Calculated properties

DFT-PBE gives WSn2 (P6222) a lowest q = 0 optical phonon frequency ν_opt (minus sign if imaginary) of 73.61 cm⁻¹.